{"compound": "Ba4Zr3TiO12 (barium zirconium titanium oxide)", "space_group": "I4mm, #107", "method": "r2SCAN", "fixed-lattice dE_VBM/dT at 300 K [meV/K]": 0.21, "shift of the valence band top due to zero-point vibrations in a fixed cell [meV]": 267, "valence band edge shift at 300 K (fixed lattice) [meV]": 284}
{"compound": "Y6WO12", "space_group": "R-3", "method": "r2SCAN", "temperature coefficient of the conduction band edge at 300 K (fixed lattice) [meV/K]": -0.40, "ZPR_c at fixed lattice constants [meV]": -579, "CB edge energy shift ΔEc at 300 K excluding lattice expansion [meV]": -656}
{"compound": "PtIn6Ga2O8 (platinum indium gallium oxide)", "space_group": "Fm-3m, #225", "method": "r2SCAN", "fixed-lattice dE_VBM/dT at 300 K [meV/K]": 0.52, "shift of the valence band top due to zero-point vibrations in a fixed cell [meV]": 243, "valence band edge shift at 300 K (fixed lattice) [meV]": 360}
{"compound": "ordered Hg0.125Cd0.875Te", "space_group": "F-43m, #216", "method": "r2SCAN", "temperature coefficient of the conduction band edge at 300 K (fixed lattice) [meV/K]": -0.05, "ZPR_c at fixed lattice constants [meV]": -13, "CB edge energy shift ΔEc at 300 K excluding lattice expansion [meV]": -25}
{"compound": "Ag2BeGeS4", "space_group": "I-4, #82", "method": "r2SCAN", "temperature coefficient of the conduction band edge at 300 K (fixed lattice) [meV/K]": -0.28, "ZPR_c at fixed lattice constants [meV]": -65, "CB edge energy shift ΔEc at 300 K excluding lattice expansion [meV]": -118}
{"compound": "BiMg2InO6 (bismuth magnesium indium oxide)", "space_group": "R3, #146", "method": "r2SCAN", "fixed-lattice dE_VBM/dT at 300 K [meV/K]": 0.39, "shift of the valence band top due to zero-point vibrations in a fixed cell [meV]": 251, "valence band edge shift at 300 K (fixed lattice) [meV]": 315}
{"compound": "Mg2SnGeP4", "space_group": "I-4, #82", "method": "r2SCAN", "fixed-lattice dE_VBM/dT at 300 K [meV/K]": 0.19, "shift of the valence band top due to zero-point vibrations in a fixed cell [meV]": 37, "valence band edge shift at 300 K (fixed lattice) [meV]": 76}
{"compound": "chalcopyrite magnesium germanium diarsenide", "method": "r2SCAN", "temperature coefficient of the conduction band edge at 300 K (fixed lattice) [meV/K]": -0.20, "ZPR_c at fixed lattice constants [meV]": -23, "CB edge energy shift ΔEc at 300 K excluding lattice expansion [meV]": -69}
{"compound": "wurtz-stannite Ag2CdGeS4", "method": "r2SCAN", "fixed-lattice dE_VBM/dT at 300 K [meV/K]": 0.07, "shift of the valence band top due to zero-point vibrations in a fixed cell [meV]": 43, "valence band edge shift at 300 K (fixed lattice) [meV]": 49}
{"compound": "Ge4Te3Se", "space_group": "R3m", "method": "r2SCAN", "fixed-lattice dE_VBM/dT at 300 K [meV/K]": -0.03, "shift of the valence band top due to zero-point vibrations in a fixed cell [meV]": 2, "valence band edge shift at 300 K (fixed lattice) [meV]": -6}
{"compound": "Ag2GaAlO4 (silver gallium aluminum oxide)", "space_group": "P-3m1, #164", "method": "r2SCAN", "temperature coefficient of the conduction band edge at 300 K (fixed lattice) [meV/K]": -0.21, "ZPR_c at fixed lattice constants [meV]": -89, "CB edge energy shift ΔEc at 300 K excluding lattice expansion [meV]": -129}
{"compound": "Ba2Zn2AsPO", "space_group": "Cm", "method": "r2SCAN", "fixed-lattice dE_VBM/dT at 300 K [meV/K]": 0.15, "shift of the valence band top due to zero-point vibrations in a fixed cell [meV]": 51, "valence band edge shift at 300 K (fixed lattice) [meV]": 78}
{"compound": "ordered SiSe0.5S1.5", "space_group": "Cm, #8", "method": "r2SCAN", "fixed-lattice dE_VBM/dT at 300 K [meV/K]": 0.20, "shift of the valence band top due to zero-point vibrations in a fixed cell [meV]": 75, "valence band edge shift at 300 K (fixed lattice) [meV]": 113}
{"compound": "α-zinc diphosphide", "method": "r2SCAN", "temperature coefficient of the conduction band edge at 300 K (fixed lattice) [meV/K]": -0.19, "ZPR_c at fixed lattice constants [meV]": -54, "CB edge energy shift ΔEc at 300 K excluding lattice expansion [meV]": -88}
{"compound": "dimagnesium silicide", "space_group": "Fm-3m, #225", "method": "r2SCAN", "fixed-lattice dE_VBM/dT at 300 K [meV/K]": 0.04, "shift of the valence band top due to zero-point vibrations in a fixed cell [meV]": 16, "valence band edge shift at 300 K (fixed lattice) [meV]": 23}
{"compound": "HgP2 (mercury phosphide)", "space_group": "Pna2_1, #33", "method": "r2SCAN", "temperature coefficient of the conduction band edge at 300 K (fixed lattice) [meV/K]": -0.25, "ZPR_c at fixed lattice constants [meV]": -42, "CB edge energy shift ΔEc at 300 K excluding lattice expansion [meV]": -95}
{"compound": "Ba2MgB2S6", "space_group": "C2/m", "method": "r2SCAN", "temperature coefficient of the conduction band edge at 300 K (fixed lattice) [meV/K]": -0.24, "ZPR_c at fixed lattice constants [meV]": -95, "CB edge energy shift ΔEc at 300 K excluding lattice expansion [meV]": -141}
{"compound": "xenotime-type scandium(III) phosphate", "method": "r2SCAN", "temperature coefficient of the conduction band edge at 300 K (fixed lattice) [meV/K]": -0.28, "ZPR_c at fixed lattice constants [meV]": -383, "CB edge energy shift ΔEc at 300 K excluding lattice expansion [meV]": -422}
{"compound": "Al2BiSb", "space_group": "I-42d", "method": "r2SCAN", "fixed-lattice dE_VBM/dT at 300 K [meV/K]": 0.18, "shift of the valence band top due to zero-point vibrations in a fixed cell [meV]": 21, "valence band edge shift at 300 K (fixed lattice) [meV]": 61}
{"compound": "Sr3AlO4F", "space_group": "I4/mcm", "method": "r2SCAN", "temperature coefficient of the conduction band edge at 300 K (fixed lattice) [meV/K]": -0.70, "ZPR_c at fixed lattice constants [meV]": -216, "CB edge energy shift ΔEc at 300 K excluding lattice expansion [meV]": -348}
{"compound": "MgZn3S4", "space_group": "P-43m", "method": "r2SCAN", "fixed-lattice dE_VBM/dT at 300 K [meV/K]": 0.22, "shift of the valence band top due to zero-point vibrations in a fixed cell [meV]": 69, "valence band edge shift at 300 K (fixed lattice) [meV]": 109}
{"compound": "ordered Ga0.5Al0.5N", "space_group": "P3m1, #156", "method": "r2SCAN", "fixed-lattice dE_VBM/dT at 300 K [meV/K]": 0.18, "shift of the valence band top due to zero-point vibrations in a fixed cell [meV]": 146, "valence band edge shift at 300 K (fixed lattice) [meV]": 178}
{"compound": "zinc-blende boron monoarsenide", "method": "r2SCAN", "fixed-lattice dE_VBM/dT at 300 K [meV/K]": 0.07, "shift of the valence band top due to zero-point vibrations in a fixed cell [meV]": 47, "valence band edge shift at 300 K (fixed lattice) [meV]": 58}
{"compound": "Ag2SnGeS4", "space_group": "Pmn2_1, #31", "method": "r2SCAN", "fixed-lattice dE_VBM/dT at 300 K [meV/K]": 0.33, "shift of the valence band top due to zero-point vibrations in a fixed cell [meV]": 54, "valence band edge shift at 300 K (fixed lattice) [meV]": 131}